Task: estimate the ωB97X-D3(BJ) result for the gas-phase oxidative addition RhCp(CO) + PH3 → RhH(PH2)Cp(CO).
Answer: internuclear distance R(P-H) of the ruptured bond in the reaction product 2.54 Å, MBO of the broken P–H bond in the product 0.06, distance between the newly bonded Rh and P atoms in the product 2.33 Å, Rh–P Mayer bond order in the product (new bond) 0.96, distance between the newly bonded Rh and H atoms in the product 1.55 Å and Rh–H Mayer bond order in the product (new bond) 0.84

Task: estimate the ωB97X-D3(BJ) result for the oxidative addition reaction Rh(Me-amd)(CO)(g) + PH3(g) → RhH(Me-amd)(PH2)(CO)(g) (Me-amd: N,N'-dimethylacetamidinate) (remark: the bond is only partly broken in the product).
Answer: internuclear distance R(P-H) of the ruptured bond in the reaction product 1.73 Å, MBO of the broken P–H bond in the product 0.47, distance between the newly bonded Rh and P atoms in the product 2.32 Å, Rh–P Mayer bond order in the product (new bond) 0.78, distance between the newly bonded Rh and H atoms in the product 1.60 Å and Rh–H Mayer bond order in the product (new bond) 0.56

Q: What does ωB97X-D3(BJ) give for the transition state of the gas-phase oxidative addition Rh(C2H4)2(acac) + PH3 → RhH(C2H4)2(acac)(PH2) (singlet path; acac: acetylacetonate)?
A: The interatomic distance R(P-H) of the cleaving bond is 1.80 Å, the P-H Mayer bond order (breaking bond) is 0.42, the length of the forming Rh–P bond is 2.41 Å, the forming-bond Rh-P Mayer BO is 0.71, the length of the forming Rh–H bond is 1.60 Å and the forming-bond Rh-H Mayer BO is 0.54.

Q: What does ωB97X-D3(BJ) give for the transition state for gas-phase oxidative addition of PH3 to RhCl3 to give RhH(PH2)Cl3 (singlet reaction channel) (remark: spin-contaminated)?
A: The interatomic distance R(P-H) of the cleaving bond is 1.55 Å, the P-H Mayer bond order (breaking bond) is 0.62, the length of the forming Rh–P bond is 2.34 Å, the forming-bond Rh-P Mayer BO is 0.69, the length of the forming Rh–H bond is 1.73 Å and the forming-bond Rh-H Mayer BO is 0.34.

Task: estimate the ωB97X-D3(BJ) result for gaseous PH2(hmds)⁺ (doublet, cation of: (bis(trimethylsilyl)amino)phosphine).
Answer: centre-to-ligand P–H distance 1.406 Å, P–N distance 1.614 Å, H–P–H angle 105 degrees and θ_H-P-N 110 degrees